{"compound": "rhombohedral rubidium hexafluoroiridate(V)", "space_group": "R-3m, #166", "method": "PBEsol", "maximum atom-resolved spin moment [Bohr magnetons]": 1.231}
{"compound": "hexagonal Co1 La1 Zn1", "space_group": "P-62m, #189", "method": "SevenNet-0 (machine-learned potential)", "volume [Å³/atom]": 20}
{"compound": "BiZnPTe", "space_group": "R-3m", "method": "HSE06+D3(BJ)", "computed direct gap Eg,dir [eV]": 0.987}
{"compound": "C6H8Te4", "space_group": "P1", "system": "at 4 GPa", "method": "rMGGAC", "computed Eg [eV]": 0.7}
{"compound": "trigonal Mg2 Nb1 O3", "space_group": "P-3m1, #164", "method": "RPA@r2SCAN", "formation energy [eV/atom]": -2.6}
{"compound": "rhombohedral B2 Ca1 Ge1 O6", "space_group": "R-3, #148", "method": "r2SCAN", "volume [Å³/atom]": 10}
{"compound": "Fe5CoPt6", "space_group": "Immm", "method": "r2SCAN", "total magnetic moment per atom [μB/atom]": 1.7}
{"compound": "trigonal Fe1 H6 Na1 Rb2", "space_group": "P-3m1, #164", "method": "BEEF-vdW", "remark": "without LO-TO splitting", "highest-frequency Γ mode without LO–TO splitting [cm⁻¹]": 1550}
{"compound": "rhombohedral Co3 Ge1 Ru1 Si3", "space_group": "R3, #146", "method": "LDA", "remark": "doubtful: the smearing may have much effect on the result", "near-Fermi-level density of states (DOS, window half-width ≈ 0.2 eV) [states/eV per atom]": 0.787, "maximum atom-resolved spin moment [Bohr magnetons]": 0.000}
{"compound": "Hf3 S4 Se2", "system": "two-dimensional structure", "method": "PBEsol", "remark": "doubtful", "b-axis length [Å]": 18.84}
{"compound": "La2BiAs", "space_group": "P4/mmm", "method": "r2SCAN", "volume [Å³/atom]": 33}
{"compound": "trigonal Cd4 Hg1 Te6 Zn1", "space_group": "P3m1, #156", "method": "Stillinger-Weber (force field)", "remark": "without LO-TO splitting", "highest-frequency Γ mode without LO–TO splitting [cm⁻¹]": 260}
{"compound": "tetragonal Al1 Pb1 Ta4", "space_group": "I422, #97", "method": "r2SCAN", "volume [Å³/atom]": 19}
{"compound": "tetragonal B3 In2 N3 P2", "space_group": "I-4m2, #119", "method": "MS-B86bl", "remark": "doubtful", "n(589 nm)": 1.711, "589 nm extinction coefficient": 3.136}
{"compound": "monoclinic C7H8S", "space_group": "P21, #4", "system": "under 6 GPa", "method": "HSE06+D3", "volume [Å³/atom]": 8}
{"compound": "rhombohedral Bi1 Mg2 O6 Sb1", "space_group": "R-3, #148", "method": "HLE17", "median optical transition energy E_med [eV]": 7.229}
{"compound": "rhombohedral Cd3 Pb1 Se5 Sn1", "space_group": "R3m, #160", "method": "r2SCAN", "ρ [g cm⁻³]": 7.004, "average nearest-neighbor distance [Å]": 2.893, "lattice constant a [Å]": 4.144, "cell length c [Å]": 50.60, "avg. NN distance at the Pb site (6 neighbors) [Å]": 3.058}
{"compound": "tetragonal Cu1 Ga3 Y2 Zn4", "space_group": "P-4m2, #115", "method": "PBEsol", "remark": "without LO-TO splitting", "highest-frequency Γ mode without LO–TO splitting [cm⁻¹]": 262}
{"compound": "tetragonal Ni2 Pt1 Ti1", "space_group": "P4/mmm, #123", "method": "EAM (force field)", "remark": "doubtful: it relaxed to a cell whose proportions differ from the given one's by over 8%", "volume [Å³/atom]": 13}
{"compound": "tetragonal P2 Ti2 W1", "space_group": "P4/mbm, #127", "method": "PET-MAD-S 1.6 (machine-learned potential)", "bulk elastic modulus [GPa]": 168}
{"compound": "tetragonal Ga1 Ge1 Li1 Se4", "space_group": "I-4, #82", "method": "MACE-MPA-0 (machine-learned potential)", "C44 [GPa]": 24.72, "ν (Hill average)": 0.260, "longitudinal wave speed cL in a polycrystal [km s⁻¹]": 3.183, "polycrystalline transverse sound velocity [km s⁻¹]": 1.814, "Debye characteristic temperature from elastic data [K]": 203.6}
{"compound": "Pb2HfNbO6", "space_group": "I4/mmm", "method": "HSE06", "computed Eg [eV]": 0.0}
{"compound": "tetragonal Al1 Ca1 Ni2", "space_group": "P4/mmm, #123", "method": "HSE06", "formation energy [eV/atom]": -0.2}
{"compound": "hexagonal Ag1 Au1 Ni1 Pd3", "space_group": "P-6m2, #187", "method": "PET-OMat-S (machine-learned potential)", "formation energy [eV/atom]": 0.1}